Calculated properties

1. Hg5ZnS3Se3 (No. 156): Stillinger-Weber (force field) (remark: without LO-TO splitting) maximum zone-center phonon frequency (no LO-TO splitting) 401 cm⁻¹
2. PdCo3 (No. 187): MACE-MPA-0 (machine-learned potential) (remark: without LO-TO splitting) maximum zone-center phonon frequency (no LO-TO splitting) 245 cm⁻¹